We ran DFT-r2SCAN on Cu1 Pt2 Rh1 in P4/mmm and found that its ω_p is 6.37 eV, its root-mean-square Fermi velocity is 5.49 ×10⁵ m/s, its ρλ is 7.09 ×10⁻¹⁶ Ω m², its ω_p,min is 6.22 eV, its ħω_p (max) is 6.44 eV and its resistivity–mean free path product along the best axis is 7.03 ×10⁻¹⁶ Ω m².